Calculated properties

## zincblende Ge0.5Si0.5, hafnium dopant on a germanium site, ordered approximant, charge state 0, Hf in its relaxed off-site position
HSE06 (partly with r2SCAN force constants) + T-matrix and Boltzmann transport results
remark: the same calculation in r2SCAN missed its lab check; from a small supercell, whose images affect the defect strongly; the real, disordered material conducts heat much less well
phonon thermal conductivity at 300 K and a defect density of 1 × 10¹⁷ cm⁻³: 130 W m-1 K-1
lattice component of the thermal conductivity at 300 K with 1 × 10¹⁸ defects per cm³: 116 W m-1 K-1
κ_lat(300 K) at a defect concentration of 1×10¹⁹ cm⁻³: 73.8 W m-1 K-1
lattice thermal conductivity κL (300 K, 1e20 defects/cm³): 29.8 W m-1 K-1

## cubic BAs, hafnium dopant on a boron site, q = +1, Hf relaxed off-site, no electron–phonon scattering, defect density 1e20 cm⁻³
HSE06 (partly with r2SCAN force constants) + T-matrix and Boltzmann transport results
remark: the same calculation in r2SCAN missed its lab check on dopants that give free carriers; from a small supercell, whose images affect the defect strongly
κL (300 K, defect mass perturbation only): 127 W m-1 K-1
κ_lat at 300 K with the defect modeled as a pure force-constant perturbation: 118 W m-1 K-1